r²SCAN predicts that the (1 0 -2) facet of Zn3Be3P4 [Pm, no. 6] (remark: may be polar) has a surface energy γ of 0.60 J/m². r²SCAN gives the (211) surface of VMn3C [Pm-3m] a surface energy γ of 2.06 J/m².